[LDA] PtTaAs2I2 (Pm) (remark: doubtful: it includes the strain energy of another functional's geometry): ΔH_f = -0.3 eV atom⁻¹
[rVV10] GaB3N2P2 (Pmm2): cell length a = 3.075 angstrom, lattice constant b = 6.802 angstrom, lattice parameter c = 5.374 angstrom, mass density = 2.838 g cm⁻³, average nearest-neighbour interatomic distance = 1.621 angstrom, shortest P–neighbor distance in the first coordination shell = 1.802 angstrom
[GFN1-xTB (tight binding)] Ge9Si7 (Cm): volume = 23 A^3/atom
[PBEsol] ZrS2, sheet: VBM depth below vacuum = 6.4 eV